When ThFe2 in Fd-3m is calculated with r2SCAN+rVV10, the density of states within about 0.2 eV of the Fermi level is 1.134 states/eV per atom, the spin polarisation near the Fermi level is -31.58 % and the largest spin moment on one atom is 2.491 μB.

When Si₂N₂O in Cmc2₁ (+1% uniaxial deformation along [100]) is calculated with PET-OMat-S (machine-learned potential), the energy relative to the unstrained cell is 1.053 meV/atom and the uniaxial stress, positive in tension is 2.773 GPa.

When ordered Cd₀.₅Zn₀.₅O in P4̄m2 is calculated with RPBE, the energy of formation is -1.08 eV/atom.

When Ge₃N₄ in I4̄3d is calculated with DFT (PBE), the volume is 11.6 Å³/atom.

When an ultrathin sheet of WS₂ (tungsten sulfide) (biaxial strain ε∥ = +2.4%) is calculated with HSE06 hybrid DFT, the electron affinity is 4.06 eV.

We ran r2SCAN meta-GGA on NiCu3 in Cmmm and found that its density of states within about 0.2 eV of the Fermi level is 0.470 states/eV per atom and its mean Fermi velocity is 5.263 10⁵ m/s.

We ran DFT (PBEsol) on LaYO₃ (lanthanum yttrium oxide) in C2/m (-1% equibiaxial strain in (001)) and found that its volume is 14.5 Å³/atom.

We ran DFT (PBEsol) on an ultrathin sheet of HfTaS₂Te₂ and found that its lattice constant a is 3.542 Å, its lattice constant b is 6.229 Å, its mean distance to the nearest neighbour is 2.589 Å and its height between the outermost atoms is 3.877 Å.

We ran SCAN on L12 MnNi₃ and found that its net moment is 1.39 μB/atom. Experiment gives it a saturation moment per atom of 1.1 μB (Cu3Au type, 0 K, ordered).

When Be₂BiI (beryllium bismuth iodide) in P3m1 is calculated with r2SCAN+D4, the energy of formation is 0.16 eV/atom.

When ordered MoS₀.₅Se₀.₅Te in P3m1 (+2% equibiaxial strain in (0001)) is calculated with rev-vdW-DF2, the volume is 22.8 Å³/atom.

When Ba2InNbO6 in P4/mmm (+2% biaxial strain in the (001) plane) is calculated with r2SCAN meta-GGA, the hole mass (harmonic mean over directions) is 0.672 m_e.